First-principles data

V3W2C2N3 (No. 160) by rSCAN → calculated band gap 0.00 eV
C10F4N4S4 (No. 14), fixed C10H4N4S4 cell by DFT (r2SCAN) → calculated band gap 1.55 eV
ε-FeSi, -3% isotropic strain within the (110) plane by DFT (PBEsol) (remark: doubtful: the gap is so narrow that the bands may be crossed or inverted) → calculated band gap 0.02 eV [lab value: unstrained FeSi (B20, P213): band gap = 0.05 eV (at low temperature, approximate)]
NaBaVF6 (P312), +1% biaxial strain in the (0001) plane by DFT (r2SCAN) → calculated band gap 1.14 eV
ordered AlCl0.5Br2.5 (No. 6) by HSE06+D3 → calculated band gap 5.10 eV
BaAuGa2 (No. 63), fixed BaCuGa2 cell by HSE12s → calculated band gap 0.00 eV
C2H8ClNOPb (No. 2) by rVV10 → calculated band gap 2.18 eV
ordered HfS1.2Te0.8 (No. 156) by vdW-DF-cx → calculated band gap 0.00 eV
Ca2BiSbO6 (No. 148) by DFT (PBEsol) → calculated band gap 2.53 eV
CF2OS (No. 14), -1.5% isotropic strain within the (010) plane by HSE06+D3 → calculated band gap 4.97 eV
Ga2Y3N5 (C2/m) by DFT (LDA) → calculated band gap 1.11 eV
Ba3NiRu2Ir3As6 (F222), -1.2% biaxial strain in the (100) plane by HISS → calculated band gap 0.00 eV
Sc2TiCu (No. 123), uniaxial strain ε = -1.5% along [001] by hybrid DFT (HSE06) → calculated band gap 0.00 eV
Ga2Te3 (No. 42) by DFT (LDA) → calculated band gap 0.00 eV [lab value: Ga2Te3 (sphalerite, F-43m): band gap = 1.35 eV (298 K)]
InPbSb (No. 8) by hybrid DFT (HSE06) → calculated band gap 0.00 eV
AgBC4N4 (No. 215), uniaxial strain ε = -0.8% along [001] by DD-r2SCANH → calculated band gap 8.50 eV